Simulation summary

## Mg2Ru2Sn in P4/mbm, #127
GGA-PBEsol results
bulk modulus: 106 GPa

## ordered Hf0.5Zr0.5Ir2 in F-43m, #216
MACE-MPA-0 (machine-learned potential) results
bulk modulus: 246 GPa

## La2NiSb in Pnma, #62
GGA-PBEsol results
bulk modulus: 61 GPa

## Hf3NbCN2 in I4mm, #107
MACE-MPA-0 (machine-learned potential) results
bulk modulus: 237 GPa

## LaRh4Ge2 in P42/mnm, #136
GGA-PBEsol results
bulk modulus: 182 GPa

## Ca2Zr3O8 in C2/m, #12
rigid-ion Morse (force field) results
bulk modulus: 116 GPa

## Ti4Al3 in P63/m
EAM (force field) results
bulk modulus: 77 GPa

## Mg2In3 in R-3m, #166
PET-MAD-S 1.6 (machine-learned potential) results
bulk modulus: 41 GPa